Computed values

## In3GaSe4 in P3m1, no. 156, Ga-site Sn, 1 out of 4
PBE+D3(BJ) results
cell length a: 3.992 Å
unit-cell parameter c: 16.59 Å
doped-site bond distance d_avg, averaged over the 4 nearest neighbours: 2.754 Å
volume change per atom: 1.598 %

## PtNiAl3 in P3m1, no. 156, Ni-site Ga, 1 out of 6
r²SCAN results
cell length a: 4.159 Å
unit-cell parameter c: 5.034 Å
doped-site bond distance d_avg, averaged over the 11 nearest neighbours: 2.728 Å
volume change per atom: 2.161 %